DFT results

[optB88-vdW] BaSrPt2Ga2 [P-3m1], (11-20) surface, 4.4 Å film: vacuum work function = 2.9 eV
[vdW-DF-cx] SrCu3 [#166], (11-20) slab, 4.2 Å thick film: vacuum work function = 3.4 eV
[HSE06] Y2ScCu3 [P4/mmm], (110) surface, 9.5 Å film: vacuum work function = 3.3 eV
[r2SCAN] YIrSn [#62], (0 0 1) slab, 8.0 Å thick film: vacuum work function = 3.4 eV
[HSE06] La2Ni3Ge [#187], (11-20) slab, 6.1 Å thick film: vacuum work function = 3.4 eV
[HSE06] NiAuAgIn2 [P3m1], (11-20) surface, 8.8 Å film: vacuum work function = 4.3 eV
[r2SCAN] Nb2Cu [P4/nmm], (001) surface, 9.0 Å film: vacuum work function = 3.6 eV
[PBEsol] SrPdRuGe2 [#119], (1 0 0) slab, 8.4 Å thick film: vacuum work function = 4.0 eV
[r2SCAN] MnFe2Co, (11-20)-cut slab, film thickness ~7 Å (remark: doubtful): vacuum work function = 4.0 eV
[PBEsol] Y3Zn2Ga, (110)-cut slab, film thickness ~8 Å: vacuum work function = 3.7 eV
[mBEEF] Mg3PdZn, (110)-cut slab, approximately 9 Å thick, indexed in the unit cell of the ordered structure: vacuum work function = 3.7 eV
[HSE06] Ta2WAl [#123], (1 1 0) slab, 7.0 Å thick film: vacuum work function = 5.0 eV
[HSE06] Ni5Ge [#65], (1 0 0) slab, 10.6 Å thick film (remark: doubtful: the run may have ended in a false, metastable or unconverged electronic or spin state): vacuum work function = 4.6 eV
[LDA] Y3Cu2In3 [P-62m], (10-10) surface, 6.5 Å film: vacuum work function = 3.6 eV
[HSE06] TiPdSi [Pnma], (001) surface, 14.7 Å film: vacuum work function = 3.9 eV
[TM] Ta2InSe2S2 [#44], (1 0 0) slab, 8.5 Å thick film: vacuum work function = 4.1 eV
[vdW-DF2] TaPd5Zn4 [P4/mmm], (110) surface, 4.0 Å film: vacuum work function = 4.8 eV
[r2SCAN+D3(BJ)] TiMoSe4 [#12], 2D sheet, 2-layer stack: vacuum work function = 5.8 eV
[PBEsol] GaO (gallium monoxide) [#92], (0 0 1) slab, 9.0 Å thick film: vacuum work function = 5.3 eV
[HSE12s] Ta6Mo, (10-11)-cut slab, slab thickness ca. 8 Å, Miller indices {653} in the underlying cubic lattice, V substitution at the outermost Ta positions (remark: doubtful: this k-mesh is coarse for a metal): vacuum work function = 4.1 eV
[HSEsol] Ru2IrSi3 [#123], (1 0 1) slab, 5.6 Å thick film: vacuum work function = 4.5 eV
[PBEsol] Ir3Sn4 [R-3m], (10-11) surface, 3.6 Å film: vacuum work function = 4.4 eV
[PBEsol+SOC] CrRuIrGa [#216], (1 1 0) slab, 6.3 Å thick film (remark: not the ground state): vacuum work function = 4.8 eV
[PBEsol] Ti2Pt3Cu3 [#155], (10-10) slab, 4.0 Å thick film: vacuum work function = 4.5 eV
[PBEsol] HgSb2, (110)-cut slab, around 10 angstroms thick, outermost antimony swapped out for bismuth: vacuum work function = 4.1 eV
[vdW-DF2] ScNiGa2 [#63], (0 0 1) slab, 6.4 Å thick film: vacuum work function = 4.2 eV
[PBEsol] Ag8In [I4/mmm], (001) surface, 6.2 Å film: vacuum work function = 4.4 eV
[LDA] Co2Pt2NiAl, (110)-cut slab, film thickness ~8 Å: vacuum work function = 5.1 eV
[PBEsol] AgCu8 [#148], (10-11) slab, 3.8 Å thick film (remark: doubtful): vacuum work function = 4.5 eV
[optPBE-vdW] Ba2NbO4 [I4/mmm], (001) surface, 13.2 Å film: vacuum work function = 2.4 eV
[HSE06] BaPdIn [#12], (0 1 0) slab, 7.1 Å thick film: vacuum work function = 2.9 eV
[PBEsol] PtCu2Al [F-43m], (110) surface, 8.4 Å film: vacuum work function = 4.9 eV